1. Zn2SnGeAs4 (I-4): PBEsol+D3 energy of mixing from ZnSnAs2 and ZnGeAs2 in the I-42d structure 4.972 meV/atom